| compound | case | theory | interatomic distance of the nascent H-H bond [Å] | Mayer bond order for the newly forming hydrogen–hydrogen bond |
|---|---|---|---|---|
| transition state for the protolysis reaction AlH(CH₃)₂ + CH₃C(O)OH → Al(CH₃C(O)O)(CH₃)₂ + H₂ in the gas phase | singlet path | ωB97X-D3(BJ) | 1.02 | 0.45 |
| transition state of the gas-phase reaction MoH2Cp2 + cyclo[NHSiH2NHSiH2] → MoH(cyclo[NSiH2NHSiH2])Cp2 + H2 | singlet path; second reactant: a molecular model of a silazane ring of two Si; surface modeled: silicon nitride | ωB97X-D3(BJ) | 0.99 | 0.47 |
| transition state for the protolysis reaction AlH(CH₃)₂ + (CH₃)₂NNH₂ → Al(CH₃N(CH₃)NH)(CH₃)₂ + H₂ in the gas phase | singlet path | ωB97X-D3(BJ) | 1.01 | 0.48 |
| transition state of the gas-phase silylation MoH2(EtCp)2 + SiH4 → MoH(EtCp)2(SiH3) + H2 | singlet path | ωB97X-D3(BJ) | 1.29 | 0.22 |